Calculated properties

Compound  Symmetry  expt.  Theory  Heat of formation [eV atom⁻¹]
As7 Ga1 S48 Sb24  Cm, #8  -  r2SCAN+rVV10  -0.28
Al2 Fe1 O4  Fd-3m, #227  formation enthalpy -1966.5 kJ/mol, or -2.9116 eV/atom  DFT (r2SCAN)  -2.72
baddeleyite-type NbON  -  -  DFT (r2SCAN)  -2.00
Sc5Hf5Ge6  Amm2  -  r2SCAN+rVV10  -0.82
FeTe8S7O32  P1  -  DFT (r2SCAN)  -1.05
B2 O6 Rb3 Y1  Pnnm, #58  -  DFT (r2SCAN)  -2.65
O12 Se1 Y6  R-3, #148  -  DFT (r2SCAN)  -3.24
Cu1 Ni1 Sc4  F-43m, #216  -  DFT (r2SCAN)  -0.26